Task: estimate the SOGGA result for Ru2GaAl (Fm-3m).
Answer: V/N 13.2 Å³/atom

Q: What does MS0 give for TaW2MoSi8 (Cmmm)?
A: The V/N is 13.6 Å³/atom.